First-principles data

crystal	space group	case	theory	D(E) averaged from about 0.2 eV below to about 0.2 eV above EF [states/eV per atom]	mean Fermi velocity ⟨vF⟩ [10⁵ m/s]
PdCoOSe	No. 160	+0.75% uniaxial strain along [0001]	r2SCAN meta-GGA	0.475	2.728